Within DFT (r2SCAN), BaAgAl2 [R-3m] is found to have a density of states within about 0.2 eV of the Fermi energy of 0.739 states/eV per atom and a ⟨v_F⟩ of 4.377 10⁵ m/s.

monoclinic Ge4SiC5 [Cm, #8] (+1% uniaxial strain parallel to [010]) was studied in DFT (r2SCAN) (remark: doubtful), where its density of states within about 0.2 eV of the Fermi energy equals 0.084 states/eV per atom.

Within AM05, rhombohedral Bi2SbS [R-3m, #166] (remark: doubtful) is found to have a density of states within about 0.2 eV of the Fermi energy of 0.583 states/eV per atom and a ⟨v_F⟩ of 8.663 10⁵ m/s.

Within AM05, rhombohedral ScCuAl4Ge2 [R-3m, #166] (strained +2.4% in shear between [0001] and [11-20]) is found to have a density of states within about 0.2 eV of the Fermi energy of 0.196 states/eV per atom.